Simulation summary

Crystal	Space group	System	Method	Remark	Formation energy [eV]
Nb5S2	P-1	neutral Nb vacancy (4-fold site), 28-atom cell, S-rich	MACE-MPA-0 (machine-learned potential)	-	0.21
triclinic Ga₇P₃As₂Sb₂	P1	neutral Ga vacancy defect (site 1 of 7), 28-atom cell, from the pure elements	GGA-PBEsol	-	2.10
orthorhombic WTiMo₂S₈	Imm2	neutral antisite W on the Mo sublattice, 24-atom cell, from the pure elements	r2SCAN+rVV10	doubtful: it includes the strain energy of another functional's geometry	0.20
MgCo	Fd-3m	neutral Mg vacancy, 24-atom cell, Co-rich	HSE	doubtful: it includes the strain energy of another functional's geometry	0.86
TaWMo2N4	C2	neutral W-on-Mo antisite (site 1 of 2), 24-atom cell, from the pure elements	r²SCAN	-	0.49
monoclinic GaAlAs₂	Pm	neutral Al vacancy defect (site 3 of 3), 48-atom cell, from the pure elements	PET-OMat-S (machine-learned potential)	-	3.51
TiWPt2Si4	P4/mmm	neutral Pt vacancy (next to 2 Pt, 8 Si and 4 W), 32-atom cell, from the pure elements	MACE-MPA-0 (machine-learned potential)	-	1.08
tetragonal SrZnSbF	P4/nmm	neutral Sb vacancy defect, 32-atom cell, from the pure elements	r²SCAN	doubtful	2.13
orthorhombic In₄Ga₂PAs₅	Pmm2	neutral In vacancy defect (site 1 of 4), 24-atom cell, from the pure elements	GGA-PBEsol	-	3.30
YZr2Pt9	P4/mmm	neutral Pt vacancy (site 3 of 4), 24-atom cell, from the pure elements	vdW-DF2	doubtful: it includes the strain energy of another functional's geometry	0.97
trigonal Ta₂Nb₃VC₃	P3m1	neutral antisite Nb on the Ta sublattice (site 2 of 2), 36-atom cell, from the pure elements	HSE	doubtful: it includes the strain energy of another functional's geometry	0.18
In3GaSb4	I-42m	neutral In vacancy (site 2 of 2), 40-atom cell, from the pure elements	r2SCAN+D3(BJ)-ATM	doubtful	2.56
monoclinic YScIn₂N₄	P2/m	neutral antisite Y on the Sc sublattice, 32-atom cell, from the pure elements	GGA-PBEsol	-	0.17
tetragonal ScTi₂Ru₃	P4/mmm	neutral Ru vacancy defect (next to 6 Ru and 8 Ti), 54-atom cell, from the pure elements	r2SCAN+SOC	doubtful: it includes the strain energy of another functional's geometry	2.90
In4Al2N5As	Cm	neutral In-on-Al antisite (3-fold site), 36-atom cell, from the pure elements	r²SCAN	-	2.19
hexagonal Hf₅AgSn₃	P6₃/mcm	neutral Sn vacancy defect, 36-atom cell, from the pure elements	GGA-PBEsol	-	2.27
orthorhombic CoNi₅Si₆	Pmm2	neutral antisite Si on the Ni sublattice (site 2 of 5), 48-atom cell, from the pure elements	r²SCAN	-	3.38
rhombohedral Hg₂Zn₆S₅Se₃	R3m	neutral S vacancy defect (site 2 of 5), 48-atom cell, from the pure elements	HSE	-	2.43
Pb3CdSn2Se6	P1	neutral Cd-on-Pb antisite (site 3 of 3), 24-atom cell, from the pure elements	LDA	doubtful: it includes the strain energy of another functional's geometry	0.48
LiAlSi2O6	C222	neutral O vacancy (2-fold site), 40-atom cell, from the pure elements	GGA-PBEsol	-	5.79
Sc4CoPd2Zn	R-3m	neutral Co vacancy, 32-atom cell, from the pure elements	HSE	doubtful: it includes the strain energy of another functional's geometry	0.49
monoclinic MgCdZnO₃	P2/m	neutral O vacancy defect (next to 2 Cd and 4 Mg), 24-atom cell, from the pure elements	r2SCAN-L	doubtful: it includes the strain energy of another functional's geometry	4.30
hexagonal Ti₂WMoTe₈	P6̄m2	neutral Te vacancy defect (site 1 of 4), 48-atom cell, from the pure elements	HSE	doubtful: it includes the strain energy of another functional's geometry	1.04
orthorhombic SnSi₇Ge₈	Amm2	neutral Ge vacancy defect (site 3 of 4), 32-atom cell, from the pure elements	PET-MAD-S 1.6 (machine-learned potential)	-	2.82
monoclinic Rh₄Sn₃Sb	Pm	neutral Sb vacancy defect, 32-atom cell, from the pure elements	HSE	doubtful: it includes the strain energy of another functional's geometry	4.19
rhombohedral VHf₂TaC₄	R3̄m	neutral vanadium vacancy defect, 32-atom cell, from the pure elements	HSE	doubtful: it includes the strain energy of another functional's geometry	7.04
Ba3PtAs4	Immm	neutral He interstitial, 40-atom cell, from the pure elements	GGA-PBEsol	doubtful: it relaxed to a cell whose proportions differ from the given one's by over 8%	0.37
orthorhombic SnGe₂Si₂	Imm2	neutral Sn vacancy defect (site 1 of 2), 30-atom cell, from the pure elements	r²SCAN	-	2.78
In5N2As2Sb	Cm	neutral In vacancy (site 1 of 5), 30-atom cell, from the pure elements	GGA-PBEsol	-	2.49
triclinic SrAg₃Ga₂	P1̄	neutral antisite Ga on the Sr sublattice, 24-atom cell, from the pure elements	r²SCAN	-	2.83
monoclinic Ti₃Bi	C2	neutral Ti vacancy defect (11-fold site), 32-atom cell, Ti-rich	r²SCAN	-	1.88
hexagonal Ti₆CuAl	P6̄m2	neutral Ti self-interstitial, 24-atom cell, from the pure elements	rVV10	doubtful: it includes the strain energy of another functional's geometry	2.53